First-principles data

## pristine rhodium (111) substrate, surface Rh atom (bonded to 9 Rh, and to Ti of the adsorbate; level with the adsorbate-free surface's top heavy atom) beside intact adsorbed TiCl4, surface coverage 1.01 nm⁻²
PBEsol ΔSCF on r2SCAN+rVV10 geometries results
remark: its lab check passed, but had no case like this
core-level Rh 3d5/2 binding energy (from the Fermi level, calibrated to one measured line): 307.32 eV
core-level Rh 3d5/2 binding-energy shift (relative to the substrate's own line): 0.10 eV